Simulation summary

Q: What does r²SCAN+U give for F₂InMoO [P4/mmm]?
A: The electron effective mass mn* (density of states) is 0.43 m_e, the effective DOS Nc (T = 300 K) is 7.1e+18 per cm³, the energy offset of the next same-spin conduction band is 1.27 eV, the valence-band hole effective mass is 1.2 m_e, the hole density-of-states effective mass is 3.8 m_e and the effective density of states in the valence band at 300 K is 1.8e+20 per cm³.

Q: What does r2SCAN meta-GGA give for CuPbSScSe₂ [Cmcm]?
A: The electron effective mass mn* (density of states) is 3.4 m_e, the effective DOS Nc (T = 300 K) is 1.6e+20 per cm³, the ΔE to next CB is 0.00 eV, the valence-band hole effective mass is 0.99 m_e, the hole density-of-states effective mass is 1.9 m_e and the effective density of states in the valence band at 300 K is 6.8e+19 per cm³.

Task: estimate the r²SCAN+U result for GaO₆Sr₂W [P2₁/c].
Answer: electron effective mass mn* (density of states) 2.9 m_e, effective DOS Nc (T = 300 K) 1.2e+20 per cm³, energy offset of the next same-spin conduction band 0.00 eV, energy separation to the opposite-spin conduction band minimum 0.49 eV, valence-band hole effective mass 6.0 m_e and hole density-of-states effective mass 5.1 m_e

Q: What does r2SCAN meta-GGA give for K(IF5)2(HF2) [I4/mcm]?
A: The electron effective mass mn* (density of states) is 1.8 m_e, the effective DOS Nc (T = 300 K) is 5.9e+19 per cm³, the ΔE to next CB is 0.24 eV, the valence-band hole effective mass is 13 m_e, the hole density-of-states effective mass is 14 m_e and the effective density of states in the valence band at 300 K is 1.3e+21 per cm³.

Task: estimate the r2SCAN meta-GGA result for Ba₂MoO₆Sr [I4/m].
Answer: electron effective mass mn* (density of states) 1.7 m_e, effective DOS Nc (T = 300 K) 5.7e+19 per cm³, ΔE to next CB 0.70 eV, valence-band hole effective mass 5.0 m_e, hole density-of-states effective mass 14 m_e and effective density of states in the valence band at 300 K 1.3e+21 per cm³

Task: estimate the r2SCAN meta-GGA result for O₈PbS₂Zn [R-3].
Answer: electron effective mass mn* (density of states) 0.95 m_e, effective DOS Nc (T = 300 K) 2.3e+19 per cm³, ΔE to next CB 1.15 eV, valence-band hole effective mass 5.6 m_e, hole density-of-states effective mass 13 m_e and effective density of states in the valence band at 300 K 1.2e+21 per cm³

Task: estimate the r2SCAN meta-GGA result for CuMgF5 [C2/c].
Answer: electron effective mass mn* (density of states) 9.2 m_e, effective DOS Nc (T = 300 K) 7.1e+20 per cm³, energy offset of the next same-spin conduction band 0.00 eV, valence-band hole effective mass 11 m_e, hole density-of-states effective mass 15 m_e and effective density of states in the valence band at 300 K 1.5e+21 per cm³

Q: What does r²SCAN+rVV10 give for C₁₆H₁₃BN₂ [P2₁]?
A: The electron effective mass mn* (density of states) is 4.7 m_e, the effective DOS Nc (T = 300 K) is 2.6e+20 per cm³, the ΔE to next CB is 0.00 eV, the valence-band hole effective mass is 5.3 m_e, the hole density-of-states effective mass is 11 m_e and the effective density of states in the valence band at 300 K is 9.2e+20 per cm³.

Q: What does r²SCAN+rVV10 give for C9H12BrNO3S [P-1]?
A: The electron effective mass mn* (density of states) is 7.7 m_e, the effective DOS Nc (T = 300 K) is 5.3e+20 per cm³, the ΔE to next CB is 0.02 eV, the valence-band hole effective mass is 5.0 m_e, the hole density-of-states effective mass is 6.6 m_e and the effective density of states in the valence band at 300 K is 4.3e+20 per cm³.

Task: estimate the r2SCAN meta-GGA result for ZnP₄O₁₁ (zinc ultraphosphate) [P2₁/c].
Answer: electron effective mass mn* (density of states) 0.52 m_e, effective DOS Nc (T = 300 K) 9.5e+18 per cm³, ΔE to next CB 0.14 eV, valence-band hole effective mass 5.9 m_e, hole density-of-states effective mass 6.3 m_e and effective density of states in the valence band at 300 K 4e+20 per cm³

Q: What does r²SCAN+U+rVV10 give for (NH₃OH)₂TiF₆·2H₂O [P2₁/c]?
A: The electron effective mass mn* (density of states) is 42 m_e, the effective DOS Nc (T = 300 K) is 6.9e+21 per cm³, the ΔE to next CB is 0.00 eV, the valence-band hole effective mass is 7.2 m_e, the hole density-of-states effective mass is 8.3 m_e and the effective density of states in the valence band at 300 K is 6e+20 per cm³.

Task: estimate the r2SCAN meta-GGA result for K3PaGe2O8 [P-3m1].
Answer: electron effective mass mn* (density of states) 33 m_e, effective DOS Nc (T = 300 K) 4.7e+21 per cm³, ΔE to next CB 0.49 eV, valence-band hole effective mass 15 m_e, hole density-of-states effective mass 21 m_e and effective density of states in the valence band at 300 K 2.4e+21 per cm³

Q: What does r²SCAN+rVV10 give for Br₆DyKPb [P-31c]?
A: The electron effective mass mn* (density of states) is 3.2 m_e, the effective DOS Nc (T = 300 K) is 1.4e+20 per cm³, the ΔE to next CB is 0.00 eV, the valence-band hole effective mass is 5.9 m_e, the hole density-of-states effective mass is 11 m_e and the effective density of states in the valence band at 300 K is 8.7e+20 per cm³.

Q: What does r²SCAN+rVV10 give for Np₃Pb₂S₈ [C2/m]?
A: The electron effective mass mn* (density of states) is 11 m_e, the effective DOS Nc (T = 300 K) is 8.8e+20 per cm³, the energy offset of the next same-spin conduction band is 0.00 eV, the valence-band hole effective mass is 2.8 m_e, the hole density-of-states effective mass is 3.4 m_e and the effective density of states in the valence band at 300 K is 1.6e+20 per cm³.

Task: estimate the r²SCAN+rVV10 result for Cl₈PaPb₂ [C2/m].
Answer: electron effective mass mn* (density of states) 9.7 m_e, effective DOS Nc (T = 300 K) 7.6e+20 per cm³, energy offset of the next same-spin conduction band 0.10 eV, energy separation to the opposite-spin conduction band minimum 0.20 eV, hole density-of-states effective mass 18 m_e and effective density of states in the valence band at 300 K 2e+21 per cm³

Q: What does r²SCAN+rVV10 give for AgSrTe₃Y [P2₁/m]?
A: The electron effective mass mn* (density of states) is 0.62 m_e, the effective DOS Nc (T = 300 K) is 1.2e+19 per cm³, the ΔE to next CB is 0.36 eV, the valence-band hole effective mass is 0.58 m_e, the hole density-of-states effective mass is 0.98 m_e and the effective density of states in the valence band at 300 K is 2.4e+19 per cm³.